Simulation summary

Ti9SnO20 (C2/m), electrons by HSE06+SOC → maximum PF/τ at 300 K 25 ×10¹⁰ W/(m K² s), maximum PF/τ at 600 K 40 ×10¹⁰ W/(m K² s), maximum PF/τ at 900 K 45 ×10¹⁰ W/(m K² s)
pharmacolite (CaHAsO4·2H2O), electrons in the conduction band by r2SCAN+SOC → maximum PF/τ at 300 K 3.0 ×10¹⁰ W/(m K² s), maximum PF/τ at 600 K 8.2 ×10¹⁰ W/(m K² s), maximum PF/τ at 900 K 15 ×10¹⁰ W/(m K² s)
Zr2TiNi4Sb4 (zirconium titanium nickel antimonide) (I-42m, #121), p-type transport by HSE06+SOC → maximum PF/τ at 300 K 9.2 ×10¹⁰ W/(m K² s), maximum PF/τ at 600 K 28 ×10¹⁰ W/(m K² s), maximum PF/τ at 900 K 48 ×10¹⁰ W/(m K² s)
Ba2AlTaO6 (barium aluminum tantalum oxide) (Fm-3m, #225), p-type transport by HSE06+SOC → maximum PF/τ at 300 K 36 ×10¹⁰ W/(m K² s), maximum PF/τ at 600 K 71 ×10¹⁰ W/(m K² s), maximum PF/τ at 900 K 89 ×10¹⁰ W/(m K² s)
Ba2NBr (R-3m, #166), p-type transport by r2SCAN+SOC (remark: The undoped crystal's own electrons and holes change the coefficient by 10 μV/K or more up to 10¹⁸ per cm³ at 900 K, and the second set's often at heavier doping and lower temperature too. Those values hang on the gap, and on giving electrons and holes the same relaxation time. r2SCAN usually makes a gap too narrow. HSE06 gives these bands a gap of 1.90 eV) → maximum PF/τ at 300 K 19 ×10¹⁰ W/(m K² s), maximum PF/τ at 600 K 30 ×10¹⁰ W/(m K² s), maximum PF/τ at 900 K 35 ×10¹⁰ W/(m K² s)
BaCa2Sb2 (barium calcium antimonide) (P-3m1, #164), p-type transport by r2SCAN+SOC → maximum PF/τ at 300 K 6.6 ×10¹⁰ W/(m K² s), maximum PF/τ at 600 K 18 ×10¹⁰ W/(m K² s), maximum PF/τ at 900 K 24 ×10¹⁰ W/(m K² s)
ZnGa4As4S (R3m), electrons by r2SCAN+SOC → maximum PF/τ at 300 K 7.4 ×10¹⁰ W/(m K² s), maximum PF/τ at 600 K 25 ×10¹⁰ W/(m K² s), maximum PF/τ at 900 K 53 ×10¹⁰ W/(m K² s)
tetragonal InTe (I4/mcm), electrons by HSE06+SOC → (S²σ/τ)_max at T = 300 K subject to abs(S) ≥ 100 μV/K 11 ×10¹⁰ W/(m K² s), (S²σ/τ)_max at T = 600 K subject to abs(S) ≥ 100 μV/K 37 ×10¹⁰ W/(m K² s)